At the r2SCAN with spin–orbit coupling level, Zn2MgBr6 (space group C2/c, no. 15) shows a valence-band spin splitting of 0.00 meV, a valence-band spin-splitting strength α_v of 0.00 eV Å, a conduction band spin-splitting energy of 0.00 meV and a linear spin-splitting coefficient of the conduction band of 0.00 eV Å.

According to r2SCAN+U, NpRb2CsF8 (space group I-4m2, no. 119) has a neptunium site moment of 1.80 μ_B.